When the reaction CCH2CHC* → CCHCHC* + H* on Ir(111) is calculated with harmonic transition-state theory on optB88-vdW//rev-vdW-DF2 (remark: the same calculation in rev-vdW-DF2 missed its lab check on barriers), the 200 °C forward rate constant, log10(k/s⁻¹) is 4.8, the 300 °C forward rate constant, log10(k/s⁻¹) is 6.3, the 400 °C forward rate constant, log10(k/s⁻¹) is 7.3 and the log10(k_rev/s⁻¹) at 300 °C, per site at unit coverages is 4.3.

When an O atom (neighbours Ga at 1.88 Å (which has 4 O), Ga at 1.92 Å (5 O), In at 2.11 Å (4 O); 3.41 Å from the defect) at an O vacancy (charge 0; the missing O was bonded to 2 In and 2 Zn; nearest metals In at 1.8 Å, In at 2.2 Å, Zn at 2.5 Å and Zn at 2.6 Å) in low-density a-InGaZnO₄ model with ρ = 5.24 g·cm⁻³ (smeared by 1 eV, energy axis anchored to the peak position measured for ZnO) is calculated with LAK with a full core hole on r²SCAN geometries (remark: such values missed their lab check; a learned potential made the glass), the O K-edge XANES peak energy (peak 5 of 5) is 547.3 eV.

When a Fe interstitial defect in cubic C (carbon) (Fd3̄m, No. 227) (neutral charge state, spin moment 2 μB, defect density 1×10²⁰ cm⁻³) is calculated with r²SCAN + T-matrix and Boltzmann transport (remark: this method missed its lab check; leaves out scattering by the defect's spin or reorientation), the phonon heat conductivity at a temperature of 200 K is 734 W m⁻¹ K⁻¹, the phonon heat conductivity at a temperature of 400 K is 338 W m⁻¹ K⁻¹ and the phonon heat conductivity at a temperature of 600 K is 299 W m⁻¹ K⁻¹.

We ran r²SCAN + Landauer transport on Cl at the Σ13 (431)[-111] symmetric tilt grain boundary in fcc Cu (substituting for Cu, 1.02 solute atoms per nm²) (remark: this method missed its lab check on pure metals' clean boundaries; may not be converged) and found that its change in specific resistance relative to the clean grain boundary is 0.146 fΩ m², its Sharvin-corrected specific resistance is 0.288 fΩ m², its mean electron reflectivity is 25.0 % and its Landauer conductance divided by cross-sectional area is 0.8682 ×10¹⁵ S/m².

When the first intermediate on the Si–N cleavage pathway for HF₂⁻ attack on the SiN_x model cluster Si(NH₂)₂F-NH₂ in water (3 further explicit waters, etchant at 1 mol/L, associative path; at this point: adduct) is calculated with ωB97M-V/SMD//B3LYP-D4, the Wiberg bond index of the Si–N bond to the leaving group is 0.77, the IAO atomic charge at the Si centre is 1.86 e and the leaving-nitrogen IAO charge is -1.01 e.

When polar orthorhombic (Pca21) ZrO2 ((001) film at -3% biaxial strain, uniform polarization reversal with oxygen crossing the cation planes, through Pbcm) is calculated with PBEsol (remark: not checked against measurements), the ΔEsw (switching barrier) is 120.6 meV per formula unit and the Ps along c (ΔP/2) is 63.8 μC/cm².

We ran transition-state theory on rev-vdW-DF2//r²SCAN+rVV10 on benzenethiol adsorbed on amorphous Al₂O₃ with 7.2 OH per 100 Å² of surface (in-plane cell area 1.11 nm², pressure of the gas 10 Pa) (remark: not checked against measurements; one patch of a glass that a learned potential made; the slab has a lower form) and found that its lg θeq for molecular adsorption at 250 °C, with no reactions considered is -4.9.

When C incorporated on the O sublattice in monoclinic hafnium(IV) oxide (P2₁/c, No. 14) (O site with Hf coordination number 3 and average bond distance 2.08 Å, supercell moment 0 μB for charge +4, 1 μB for charge +3, metastable atomic arrangement for charge +3) is calculated with HSE06 (remark: it has rearranged away from the named sites; such values missed their lab check), the emission FWHM at 0 K for electron capture in charge state +4 is 0.48 eV.

When the gas-phase dissociative electron attachment e⁻ + ReO2Br → ReOBr + O⁻ is calculated with B2GP-PLYP-D3(BJ)//ωB97X-D3(BJ) (remark: not checked against measurements), the thermochemical threshold at 0 K is 5.68 eV.

When an O atom (bonded to 3 W of the surface) of adsorbed atomic O on bare W(110) (coverage 0.88 per nm²) is calculated with r²SCAN ΔSCF on r²SCAN+rVV10 geometries (remark: not checked against measurements), the XPS chemical shift of O 1s vs. O bonded to 2 H in H₂O(g) (adsorbate-free surface work function added) is -4.44 eV, the O 1s binding-energy shift excluding final-state relaxation, with the pre-adsorption surface work function added (reference: O bonded to 2 H in gas-phase H₂O) is 1.52 eV and the screening contribution to the O 1s binding energy shift with respect to O bound to 2 H in gaseous H₂O, with the work function of the adsorbate-free surface added is -5.96 eV.

We ran r2SCAN on nickel substituted for aluminum at the (101)[010] symmetrical tilt grain boundary in theta-CuAl₂ (on an Al site at a distance of 2.4 Å from the grain boundary plane, 1 solute atom per 0.92 nm² of boundary) (remark: not checked against measurements; a lower structure of the clean boundary exists) and found that its solute segregation energy, referenced to a substitutional site in bulk CuAl₂ (negative values favour segregation) is -0.21 eV.

When a Ga atom (with a share of the trapped electrons; neighbours O at 1.87, 1.92 and 2.12 Å; nearest metal In at 2.72 Å; 1.56 Å from the defect) at an O vacancy holding one H (charge -1; as H on metal; the missing O was bonded to 3 In and 1 Ga; nearest metals Ga at 1.6 Å, In at 2.2 Å, In at 2.4 Å, In at 2.5 Å and Ga at 3.4 Å) in amorphous 2:1:2 indium-gallium-zinc oxide is calculated with r²SCAN ΔSCF (remark: not checked against measurements; a learned potential made the glass; it may ionize in a larger cell; metals trap two of the electrons, and in HSE06 such forms are almost never as stable as charge +1; includes a lasting rearrangement of the glass; without the cell's charged background, about 0.2 eV higher per unit of positive charge), the Ga 2p core-level shift (CLS) from the mean Ga binding energy in the pristine film is -0.39 eV.